Calculated properties

Crystal, Space group, Method, Computed VBM–CBM gap [eV]
orthorhombic NpPtRbS3, "Cmcm, orthorhombic", HSE06, 0.00
monoclinic C5H11CoNO7S, "P21, monoclinic", HSE06, 4.76
Sc2CoRhGa4, Amm2, r2SCAN, 0.00
tetragonal ScZn3Zr2, "P4/mmm, tetragonal", r2SCAN, 0.00